First-principles data

We ran transition-state theory on r²SCAN+rVV10 (no better than guessing on published processes) on the initial uptake of dicarbonyl(methylcyclopentadienyl)(nitrosyl)molybdenum after the inhibitor bis(dimethylamino)dimethylsilane (100 Pa; a layer with a one-molecule gap in each cell wherever it stays) on bare Mo(110) versus amorphous Si3N4 with 4.3 NH2 and 4.3 NH per nm² (at 10 Pa precursor) (remark: this method missed its lab check on sticking probabilities; first steps on ideal surfaces, not a film's selectivity; one patch of a glass that a learned potential made; the slab has a lower form; this approach missed its lab check on selectivity; uptake on Mo(110) may be too high) and found that its log10 of the uptake rate on Mo(110) over that on Si3N4 (150 °C) is 11.4, its log10 of the uptake rate on Mo(110) over that on Si3N4 (250 °C) is 10.3 and its log10 of the uptake rate on Mo(110) over that on Si3N4 (350 °C) is 9.5.